Calculations on the recoil ejection of SiF3 from the surface of initially clean Si(100)-p(2×2) (asymmetric dimers) with 13.5 F/nm² added (SiF3 recoiling as a unit along the outward normal, bound to the surface by 1 Si–Si bond, its Si initially 1.24 Å below the uppermost atom, 1.18 nm² supercell at 0 K) with DFT (r2SCAN) (remark: Bader's method divides the host's own bonds unreliably) yield a pre-kick Bader charge of the kicked Si of 2.19 e and an average net atomic charge (Bader) per Si atom bonded to it before the recoil is applied of 0.26 e.